Simulation summary

When the (011) surface of RhCdSn (Fddd) is calculated with RPBE (remark: on (011), next to Rh), the barrier to splitting adsorbed H2 in RPBE is 0.04 eV and the energy of H2's fragments side by side in RPBE is -0.18 eV.